ScHf2N2 (space group Immm), dilute Ta solute; r²SCAN; ΔH_sol(Ta on Hf site) 0.74 eV; enthalpy of solution of Ta substituting for Hf at the solubility limit 0.74 eV; Ta_Hf defect relaxation volume ΔV_rel -2.8 Å^3